Simulation summary

Crystal, Symmetry, System, Method, Remark, Mean electron effective mass [m_e], experiment
CuAs2O4 (copper(II) metaarsenite), "P4_2/mbc, no. 135", "biaxial ε∥ = +0.75%, (110) plane", r2SCAN+D3(BJ), doubtful, 2.96, -
CSe2, P42/mnm, +2.25% shear strain between [110] and [001], rVV10, doubtful, 0.83, -
C7H5Br2NO2, "P-1, no. 2", +1% axial strain in the [010] direction, rVV10, doubtful, 5.92, -
Ag3SO4F, "P-43m, no. 215", -, DFT-r2SCAN, -, 0.43, -
Mg4SnS3Te2, "R3m, no. 160", -, r2SCAN+rVV10, -, 0.31, -
Ge5Si2, R3m, at 1.5 GPa, LAK, -, 0.27, -
BaPbTi2O6, "Pmm2, no. 25", -, DFT-PBEsol, doubtful, 0.67, -
Na2InBiI6, R3, -, DFT-PBEsol, doubtful, 0.53, -
KLiPb2S3, "Cm, no. 8", -, DFT-r2SCAN, -, 0.85, -
ilmenite-type MgGeO3, R-3, -1.5% uniaxial strain along [1-100], DFT-HSE06, -, 0.35, -
C12H8AgN5O3, "C2, no. 5", -, HSE06+D3(BJ), -, 2.38, -
Al2SSe2, "I4_1md, no. 109", "-3.6% strain along [110], no Poisson relaxation", rSCAN, -, 0.41, -
C12H12N2Te2, "P-1, no. 2", at p = 2 GPa, rVV10, -, 0.79, -
SrCF, "C2/m, no. 12", "biaxial ε∥ = -1.5%, (001) plane", DFT-HSE06, -, 0.84, -
BaRhSbO6, "P-31c, no. 163", -, DFT-r2SCAN, doubtful, 2.11, -
CAuClSe, "Cmcm, no. 63", "biaxial ε∥ = -1.5%, (010) plane", r2SCAN+D3(BJ), doubtful, 0.95, -
Cs2KHS2O8, "C2/m, no. 12", -, DFT-HSE06, -, 0.50, -
rhombohedral tetraaluminium tricarbide, -, "[1-100], [11-20] shear strain component = +3.6%", DFT-HSE06, doubtful, 0.33, -
SrTiPb2O6, F-43m, -, EV93, -, 0.37, -
ordered CdAl0.5In1.5S4, "R-3m, no. 166", -, BEEF-vdW, -, 0.14, -
C6H8B2O4, P-1, -1.2% biaxial strain in the (010) plane, DFT (LDA), -, 1.82, -
Li2SnSe2Te, "Cmc2_1, no. 36", at p = 0.5 GPa, DFT-PBEsol, -, 0.50, -
ordered W0.25Mo0.75Se2, "P-6m2, no. 187", -, HSE06+D3, -, 0.52, -
NaGaSbH, "P6_3mc, no. 186", -, DFT-r2SCAN, -, 0.31, -
Al2PAs, Pmn21, -, OFR2, -, 0.34, -
CaNiBr6, "R-3, no. 148", -, DFT-r2SCAN, doubtful, 2.34, -
YOI (yttrium oxide iodide), "R-3m, no. 166", "biaxial ε∥ = +2.4%, (0001) plane", r2SCAN+D3(BJ), -, 1.27, -
ordered Sr2Sn0.5Ge0.5O4, "Cmmm, no. 65", -, DFT-r2SCAN, -, 0.38, -
ScAsO4, P21/c, -, rSCAN, -, 0.53, -
CsIH6, "R-3m, no. 166", -, DFT-r2SCAN, -, 0.40, -
chalcopyrite cadmium tin diphosphide, -, "[110], [001] shear strain component = +5.4%", rSCAN, -, 0.07, unstrained CdSnP2 (I-42d): electron mass = 0.035 m_e (density-of-states)
C3H3BrN2S3, "P2_1/m, no. 11", "biaxial ε∥ = -1%, (001) plane", r2SCAN+D3(BJ), doubtful, 3.55, -